First-principles data

InGaZnO4 (P2/m, monoclinic), Ga-site Si adjacent to a Ga vacancy (Si_Ga–V_Ga), Ga and Zn ordered in rows, charge -2, C1 symmetry, local vibrational mode: the 2nd highest of 4; r²SCAN; share of the mode's kinetic energy (on an O 1.65 Å from the defect's Si): 0.45; share of the mode's kinetic energy (on the defect's Si): 0.35; share of the mode's kinetic energy (on an O 1.67 Å from the defect's Si): 0.09; share of the mode's kinetic energy (on an O 1.61 Å from the defect's Si): 0.07
Si(110) surface with each topmost Si atom bonded to one H atom, etch step (*Si)(*SiH)2SiH + HCl(g) → (*Si)(*SiH)SiHCl + *SiH2 (HCl breaking the Si-Si chain bond), computational cell spanning 1.25 nm² in the surface plane; transition-state theory on RPBE//r²SCAN+rVV10 (remark: r2SCAN+rVV10 missed its lab check on barriers); log10 of the rate of crossing the barrier in s⁻¹ (from the gas at 1 Torr, per free site, 25 °C): -29.4; log10 of the rate of crossing the barrier in s⁻¹ (from the gas at 1 Torr, per free site, 250 °C): -15.3; log10 of the rate of crossing the barrier in s⁻¹ (from the gas at 1 Torr, per free site, 600 °C): -7.7